Relaxed structures from a DFT study of interstitial Li at the P core of the 90° Shockley partial in GaP (F-43m)

They can include metastable forms and reference structures, such as a clean host or a free molecule. Learned potentials proposed many of the starting structures, and made any amorphous part.

The defect in the dipole's cell (Ga288LiP288, charge -2, net moment 1 μB), relaxed in r2SCAN:
577
Lattice="18.8726 -18.9398 0.0166 21.1277 18.9398 -0.0294 0 0 15.4207" pbc="T T T"
P 19.632 -16.18 0.025
Ga 21.835 -15.375 0.02
P 15.06 -13.022 0.012
P 21.739 -13.011 0.01
Ga 17.291 -12.229 0.012
P 10.549 -9.853 0.01
P 17.271 -9.861 0.007
Ga 19.503 -9.072 0.004
P 19.548 -6.707 0.003
Ga 8.268 -5.874 0.011
Ga 21.779 -5.909 -0.001
Ga 28.381 -5.949 0.003
P 8.185 -3.512 0.012
P 21.91 -3.545 -0.002
Ga 3.678 -2.751 0.017
Ga 17.498 -2.759 0
P 17.825 -0.409 0.001
P 36.77 -0.422 0.002
Ga 1.105 0.399 0.042
Ga 7.604 0.399 0.046
P 34.061 2.721 0.001
P 20.316 2.758 -0.01
Ga 29.391 3.5 -0.008
Ga 15.99 3.612 -0.007
Ga 36.293 3.55 -0.004
P 22.668 5.925 -0.012
P 29.408 5.887 -0.016
P 16.063 5.953 -0.01
Ga 18.269 6.723 -0.011
Ga 24.907 6.713 -0.016
P 18.296 9.071 -0.013
P 24.949 9.078 -0.013
Ga 13.883 9.808 -0.009
Ga 20.505 9.866 -0.014
Ga 27.184 9.876 -0.012
P 13.87 12.143 0.005
P 20.478 12.221 -0.016
P 27.167 12.243 -0.016
Ga 22.689 13.02 -0.015
P 22.597 15.377 -0.017
Ga 18.153 16.149 -0.019
Ga 30.671 -2.923 0.111
P 3.344 -0.396 0.079
Ga 13.378 0.592 0.233
P 31.257 -0.633 0.497
Ga 11.159 0.591 1.295
P 33.248 -0.628 1.542
P 11.774 -3.43 1.787
P 10.542 2.836 1.822
P 16.291 -16.218 1.946
P 18.405 -13.029 1.941
P 25.035 -12.97 1.912
Ga 13.883 -12.276 1.935
Ga 20.626 -12.229 1.937
P 13.898 -9.883 1.933
P 20.606 -9.866 1.931
P 27.214 -9.841 1.91
Ga 16.142 -9.083 1.937
Ga 22.823 -9.059 1.928
Ga 29.431 -9.106 1.924
Ga 9.432 -9.028 1.943
P 29.43 -6.769 1.932
P 16.194 -6.707 1.939
P 22.866 -6.701 1.926
P 9.451 -6.63 1.934
Ga 18.442 -5.92 1.933
Ga 25.087 -5.91 1.921
Ga 11.71 -5.819 1.871
P 18.576 -3.553 1.936
P 25.198 -3.55 1.921
P 4.842 -3.527 1.949
Ga 33.788 -2.933 1.894
Ga 27.424 -2.78 1.93
Ga 14.123 -2.7 1.901
Ga 20.829 -2.749 1.924
P 21.146 -0.395 1.91
P 27.697 -0.42 1.879
Ga 16.822 0.396 1.947
Ga 23.421 0.406 1.873
P 4.069 2.767 1.927
P 17.027 2.76 1.919
P 23.671 2.764 1.897
Ga 32.749 3.443 1.883
Ga 25.943 3.536 1.889
Ga 6.236 3.622 1.891
Ga 19.241 3.558 1.92
Ga 12.705 3.677 1.892
P 32.759 5.844 1.905
P 19.349 5.918 1.917
P 26.032 5.911 1.901
P 12.755 6.004 1.915
Ga 14.973 6.72 1.919
Ga 21.57 6.717 1.916
Ga 28.285 6.699 1.918
Ga 8.361 6.76 1.871
P 14.984 9.058 1.924
P 21.611 9.078 1.916
P 28.321 9.085 1.914
Ga 17.189 9.843 1.915
Ga 23.836 9.875 1.915
P 17.162 12.189 1.909
P 23.819 12.238 1.915
Ga 19.358 12.997 1.91
Ga 26.046 13.048 1.918
P 19.266 15.346 1.904
Ga 21.45 16.162 1.904
P 21.15 18.52 1.907
Ga 18.507 -15.391 1.953
Ga 31.654 -6.092 1.974
P 31.645 -3.779 2.026
Ga 7.071 -2.68 1.979
P 14.628 -0.384 1.972
Ga 4.479 0.412 1.987
Ga 37.778 0.354 1.979
P 30.412 2.704 1.963
P 6.761 -0.323 2.101
Ga 29.885 0.382 2.088
P 11.313 -0.348 3.518
Ga 26.132 -9.058 3.842
P 26.158 -6.705 3.849
P 12.81 -6.644 3.831
P 21.906 -3.553 3.848
P 34.896 -3.626 3.841
Ga 24.14 -2.748 3.849
Ga 10.758 -2.642 3.766
P 36.679 -0.472 3.836
P 24.424 -0.392 3.833
Ga 33.041 0.283 3.785
Ga 1.101 0.386 3.843
Ga 26.665 0.413 3.834
P 33.806 2.618 3.837
P 13.732 2.768 3.808
P 20.329 2.758 3.841
P 27.013 2.76 3.845
P 7.277 2.895 3.838
Ga 36.206 3.442 3.815
Ga 15.94 3.547 3.841
Ga 22.57 3.559 3.833
Ga 9.471 3.668 3.767
P 16.037 5.907 3.847
P 22.682 5.925 3.837
P 9.46 6.007 3.789
Ga 18.249 6.697 3.845
Ga 24.923 6.719 3.835
Ga 31.643 6.666 3.85
Ga 11.665 6.758 3.839
P 11.664 9.091 3.841
P 18.282 9.053 3.844
P 24.97 9.093 3.838
Ga 20.493 9.855 3.844
Ga 27.21 9.907 3.843
P 20.464 12.211 3.843
P 27.222 12.295 3.84
Ga 16.062 12.97 3.836
Ga 22.676 13.006 3.839
P 22.575 15.362 3.834
Ga 18.196 16.171 3.841
P 19.641 -16.191 3.868
Ga 21.845 -15.376 3.871
P 14.993 -13.11 3.866
P 21.74 -13.015 3.861
Ga 17.247 -12.285 3.864
Ga 23.945 -12.208 3.853
P 10.545 -9.873 3.868
P 17.25 -9.906 3.859
P 23.92 -9.849 3.852
Ga 19.486 -9.097 3.857
Ga 12.779 -9.042 3.852
P 19.542 -6.728 3.854
Ga 15.076 -5.883 3.863
Ga 21.772 -5.916 3.851
Ga 28.377 -5.945 3.859
Ga 8.339 -5.772 3.869
P 28.447 -3.59 3.865
P 15.177 -3.511 3.87
P 8.366 -3.359 3.874
Ga 3.65 -2.766 3.866
Ga 30.66 -2.84 3.936
Ga 17.468 -2.745 3.858
P 3.331 -0.405 3.864
P 17.811 -0.395 3.906
Ga 13.521 0.388 3.882
Ga 20.063 0.4 3.856
Ga 29.307 3.523 3.902
P 29.381 5.899 3.865
Ga 13.89 9.808 3.86
P 13.882 12.134 3.882
P 30.813 -0.47 4.011
Ga 7.741 0.591 4.099
Ga 9.954 0.587 5.163
Li 35.276 0.973 5.178
Ga 37.867 0.28 5.717
P 10.517 2.835 5.677
Ga 12.718 3.587 5.742
Ga 8.365 6.75 5.73
P 16.256 -16.254 5.789
Ga 18.498 -15.415 5.785
P 18.392 -13.049 5.791
P 25.033 -12.971 5.791
Ga 13.871 -12.287 5.795
Ga 20.617 -12.242 5.787
P 13.893 -9.893 5.774
P 20.598 -9.876 5.784
P 27.219 -9.845 5.765
Ga 16.138 -9.095 5.782
Ga 22.816 -9.064 5.775
Ga 29.432 -9.091 5.78
Ga 9.43 -9.035 5.795
P 29.436 -6.756 5.785
P 16.194 -6.722 5.776
P 22.858 -6.704 5.778
P 9.448 -6.638 5.794
Ga 31.646 -6.022 5.812
Ga 18.44 -5.93 5.778
Ga 25.08 -5.91 5.775
Ga 11.705 -5.824 5.777
P 4.816 -3.554 5.785
P 18.573 -3.567 5.773
P 25.189 -3.552 5.779
P 11.761 -3.431 5.774
Ga 33.834 -2.873 5.793
Ga 20.821 -2.76 5.771
Ga 27.412 -2.761 5.791
Ga 7.03 -2.696 5.782
Ga 14.081 -2.681 5.819
P 21.123 -0.405 5.774
P 27.683 -0.408 5.779
Ga 4.312 0.401 5.823
Ga 16.669 0.401 5.828
Ga 23.349 0.416 5.757
P 30.394 2.687 5.847
P 4.06 2.769 5.785
P 17.009 2.754 5.774
P 23.646 2.77 5.771
Ga 32.72 3.419 5.812
Ga 19.236 3.544 5.767
Ga 6.237 3.62 5.785
Ga 25.907 3.564 5.777
P 32.751 5.829 5.786
P 12.746 5.942 5.753
P 19.347 5.908 5.77
P 26.018 5.93 5.775
Ga 14.957 6.702 5.776
Ga 21.57 6.705 5.767
Ga 28.272 6.709 5.796
P 14.978 9.047 5.79
P 21.608 9.067 5.769
P 28.316 9.091 5.779
Ga 17.183 9.842 5.771
Ga 23.834 9.862 5.767
P 17.157 12.191 5.771
P 23.81 12.224 5.765
Ga 19.356 12.997 5.776
Ga 26.034 13.028 5.763
P 19.268 15.347 5.779
Ga 21.46 16.148 5.773
P 21.238 18.515 5.779
P 31.662 -3.703 5.851
P 33.458 -0.601 5.921
P 6.498 -0.38 5.853
P 14.376 -0.327 5.939
Ga 29.951 0.331 6.015
P 9.803 -0.37 7.367
Ga 10.408 -2.665 7.613
Ga 9.487 3.64 7.62
P 19.627 -16.187 7.724
Ga 21.831 -15.378 7.721
P 15.042 -13.043 7.718
P 21.736 -13.016 7.715
Ga 17.275 -12.244 7.72
Ga 23.933 -12.185 7.705
P 10.541 -9.872 7.727
P 17.261 -9.875 7.713
P 23.912 -9.836 7.704
Ga 12.785 -9.071 7.705
Ga 19.493 -9.081 7.711
Ga 26.129 -9.062 7.692
P 12.836 -6.688 7.683
P 19.536 -6.717 7.71
P 26.152 -6.714 7.699
Ga 28.369 -5.956 7.708
Ga 8.267 -5.874 7.722
Ga 15.094 -5.913 7.705
Ga 21.765 -5.917 7.705
P 34.867 -3.654 7.741
P 21.884 -3.555 7.705
P 28.439 -3.612 7.707
P 8.184 -3.513 7.722
P 15.223 -3.55 7.701
Ga 3.678 -2.756 7.729
Ga 17.492 -2.764 7.705
Ga 24.112 -2.751 7.696
P 17.818 -0.413 7.705
P 24.367 -0.393 7.697
P 36.785 -0.424 7.697
Ga 20.047 0.4 7.692
Ga 26.598 0.408 7.665
P 34.025 2.67 7.693
P 7.328 2.783 7.691
P 20.315 2.756 7.701
P 26.996 2.753 7.712
P 13.804 2.891 7.696
Ga 36.253 3.527 7.698
Ga 15.995 3.609 7.702
Ga 22.554 3.56 7.703
P 22.669 5.922 7.702
P 29.379 5.885 7.734
P 9.456 5.982 7.652
P 16.066 5.95 7.703
Ga 11.667 6.73 7.676
Ga 18.272 6.723 7.698
Ga 24.907 6.712 7.708
Ga 31.638 6.666 7.715
P 11.665 9.068 7.68
P 18.295 9.073 7.699
P 24.948 9.078 7.703
Ga 13.875 9.835 7.713
Ga 20.506 9.863 7.699
Ga 27.184 9.871 7.711
P 13.855 12.176 7.738
P 20.478 12.217 7.701
P 27.167 12.24 7.699
Ga 16.059 12.954 7.709
Ga 22.689 13.014 7.698
P 22.598 15.37 7.7
Ga 18.147 16.149 7.705
Ga 30.643 -2.838 7.781
P 3.352 -0.398 7.794
Ga 34.508 0.302 7.79
Ga 1.118 0.396 7.762
Ga 7.602 0.398 7.756
Ga 29.3 3.499 7.774
P 31.004 -0.547 7.919
Ga 13.382 0.592 7.939
Ga 11.161 0.592 9.002
P 11.774 -3.432 9.495
P 10.543 2.837 9.531
P 16.306 -16.186 9.645
P 18.414 -13.019 9.644
P 25.035 -12.972 9.618
Ga 13.888 -12.276 9.65
Ga 20.631 -12.227 9.642
P 13.898 -9.883 9.639
P 20.604 -9.866 9.637
P 27.218 -9.844 9.614
Ga 16.142 -9.082 9.644
Ga 22.819 -9.066 9.635
Ga 29.442 -9.114 9.622
P 29.443 -6.783 9.622
P 16.189 -6.707 9.646
P 22.852 -6.71 9.632
P 9.45 -6.632 9.644
Ga 18.436 -5.922 9.641
Ga 25.071 -5.928 9.625
Ga 11.71 -5.821 9.579
P 18.562 -3.557 9.646
P 25.162 -3.571 9.62
Ga 20.809 -2.754 9.635
Ga 27.379 -2.801 9.614
Ga 14.123 -2.702 9.61
P 33.36 -0.499 9.61
P 21.076 -0.396 9.644
P 27.618 -0.443 9.572
Ga 23.314 0.416 9.625
Ga 37.812 0.393 9.628
P 4.065 2.767 9.632
P 17.027 2.755 9.629
P 23.646 2.768 9.637
Ga 32.811 3.382 9.636
Ga 6.234 3.62 9.597
Ga 19.239 3.554 9.632
Ga 12.706 3.678 9.601
P 32.773 5.809 9.624
P 19.35 5.915 9.627
P 26.022 5.921 9.641
P 12.754 6.006 9.623
Ga 14.972 6.724 9.628
Ga 21.569 6.715 9.63
Ga 8.362 6.757 9.576
P 14.983 9.064 9.634
P 21.611 9.077 9.629
P 28.321 9.078 9.642
Ga 17.191 9.842 9.631
Ga 23.835 9.877 9.63
P 17.164 12.187 9.634
P 23.82 12.24 9.629
Ga 19.357 13.001 9.626
Ga 26.046 13.051 9.63
P 19.266 15.354 9.626
Ga 21.451 16.162 9.622
P 21.163 18.524 9.632
Ga 18.519 -15.38 9.651
Ga 9.431 -9.03 9.656
Ga 31.633 -5.98 9.691
P 4.843 -3.525 9.662
Ga 33.784 -2.79 9.65
Ga 7.072 -2.679 9.69
P 14.628 -0.386 9.682
Ga 4.479 0.414 9.703
Ga 16.823 0.392 9.658
P 30.455 2.63 9.69
Ga 25.92 3.55 9.65
Ga 28.282 6.688 9.668
P 31.61 -3.641 9.754
P 6.761 -0.321 9.813
Ga 29.873 0.287 9.804
P 11.314 -0.348 11.227
Ga 34.506 0.36 11.433
Ga 26.115 -9.099 11.548
P 12.811 -6.64 11.54
Ga 28.342 -6.067 11.546
P 28.341 -3.752 11.526
Ga 24.12 -2.76 11.547
Ga 10.76 -2.642 11.476
P 24.374 -0.402 11.548
Ga 26.597 0.378 11.478
P 34.068 2.716 11.545
P 13.73 2.768 11.518
P 7.274 2.896 11.548
Ga 36.291 3.548 11.541
Ga 9.47 3.669 11.476
P 9.46 6.009 11.498
Ga 11.666 6.76 11.549
Ga 18.159 16.167 11.548
P 19.64 -16.177 11.58
Ga 21.844 -15.376 11.58
P 15.065 -13.025 11.572
P 21.737 -13.018 11.57
Ga 17.293 -12.231 11.572
Ga 23.941 -12.222 11.561
P 10.55 -9.873 11.575
P 17.273 -9.866 11.568
P 23.905 -9.87 11.56
Ga 19.503 -9.076 11.566
Ga 12.785 -9.036 11.559
P 26.12 -6.761 11.552
P 19.546 -6.714 11.564
Ga 15.078 -5.88 11.573
Ga 21.772 -5.914 11.559
Ga 8.341 -5.768 11.578
P 21.892 -3.555 11.558
P 34.871 -3.617 11.563
P 15.175 -3.509 11.582
P 8.368 -3.356 11.584
Ga 3.652 -2.759 11.578
Ga 17.465 -2.746 11.575
P 3.326 -0.399 11.581
P 17.794 -0.395 11.631
P 36.764 -0.412 11.551
Ga 1.097 0.402 11.573
Ga 13.522 0.388 11.593
Ga 20.037 0.403 11.595
P 27.05 2.719 11.569
P 20.317 2.76 11.563
Ga 29.397 3.434 11.627
Ga 15.938 3.543 11.55
Ga 22.553 3.567 11.56
P 29.411 5.843 11.596
P 16.036 5.903 11.553
P 22.675 5.932 11.557
Ga 18.249 6.691 11.554
Ga 24.912 6.732 11.558
Ga 31.663 6.664 11.551
P 18.286 9.046 11.553
P 11.663 9.094 11.55
P 24.967 9.103 11.555
Ga 13.884 9.828 11.561
Ga 20.494 9.855 11.554
Ga 27.208 9.916 11.557
P 13.873 12.163 11.574
P 20.468 12.213 11.553
P 27.222 12.301 11.552
Ga 16.062 12.977 11.556
Ga 22.678 13.013 11.552
P 22.577 15.371 11.551
Ga 30.474 -2.903 11.694
Ga 7.742 0.593 11.81
P 29.91 -0.6 12.179
Ga 9.956 0.588 12.873
P 27.867 -0.585 13.208
Ga 27.373 -2.887 13.441
P 33.536 -0.442 13.375
P 10.515 2.837 13.387
Ga 8.365 6.747 13.443
P 16.302 -16.182 13.51
Ga 18.521 -15.383 13.511
P 18.414 -13.019 13.504
P 25.032 -12.971 13.503
Ga 13.935 -12.223 13.496
Ga 20.632 -12.229 13.501
P 20.604 -9.866 13.496
P 13.92 -9.847 13.486
P 27.218 -9.848 13.477
Ga 16.162 -9.065 13.494
Ga 22.818 -9.069 13.487
Ga 29.436 -9.099 13.497
Ga 9.433 -9.03 13.498
P 29.437 -6.763 13.497
P 16.206 -6.699 13.489
P 22.851 -6.713 13.488
P 9.45 -6.634 13.503
Ga 31.652 -6.03 13.518
Ga 18.451 -5.917 13.492
Ga 25.071 -5.944 13.482
Ga 11.707 -5.822 13.487
P 18.581 -3.556 13.489
P 25.154 -3.59 13.479
P 4.818 -3.548 13.495
P 11.762 -3.43 13.485
Ga 20.83 -2.754 13.49
Ga 33.768 -2.813 13.467
Ga 7.033 -2.693 13.493
Ga 14.081 -2.68 13.533
P 21.135 -0.4 13.499
Ga 4.313 0.404 13.537
Ga 23.365 0.417 13.483
Ga 37.81 0.398 13.486
P 4.057 2.772 13.498
P 17.002 2.755 13.488
P 23.657 2.772 13.481
Ga 19.226 3.546 13.484
Ga 32.923 3.532 13.483
Ga 6.235 3.62 13.498
Ga 12.715 3.589 13.453
Ga 25.924 3.556 13.462
P 12.743 5.945 13.465
P 19.342 5.908 13.483
P 26.025 5.925 13.479
P 32.831 5.906 13.48
Ga 14.956 6.7 13.478
Ga 21.563 6.711 13.481
Ga 28.281 6.706 13.487
P 14.979 9.044 13.483
P 21.607 9.072 13.48
P 28.32 9.09 13.482
Ga 17.187 9.831 13.477
Ga 23.83 9.87 13.479
P 17.168 12.179 13.471
P 23.811 12.231 13.477
Ga 19.359 13.004 13.48
Ga 26.034 13.036 13.473
P 19.268 15.363 13.476
Ga 21.456 16.174 13.48
P 21.186 18.539 13.487
P 31.63 -3.695 13.552
P 6.499 -0.377 13.564
Ga 16.66 0.402 13.55
P 30.683 2.689 13.562
P 14.37 -0.326 13.654
Ga 31.351 0.379 13.741
P 9.803 -0.37 15.076
Ga 10.408 -2.665 15.324
P 24.535 -0.397 15.341
Ga 26.844 0.397 15.291
Ga 34.558 0.382 15.297
Ga 9.486 3.64 15.332
Ga 23.935 -12.181 15.42
P 23.916 -9.832 15.417
Ga 12.795 -9.058 15.417
Ga 26.134 -9.057 15.405
P 12.841 -6.677 15.397
P 26.161 -6.706 15.412
Ga 15.1 -5.906 15.42
P 28.44 -3.589 15.413
P 34.868 -3.649 15.378
P 15.228 -3.544 15.415
Ga 24.149 -2.747 15.409
Ga 20.058 0.401 15.412
P 7.327 2.784 15.403
P 27.084 2.75 15.358
P 13.8 2.892 15.407
Ga 22.555 3.563 15.404
P 9.454 5.982 15.366
Ga 11.664 6.731 15.392
Ga 31.658 6.693 15.398
P 11.662 9.07 15.402
Ga 16.064 12.945 15.393
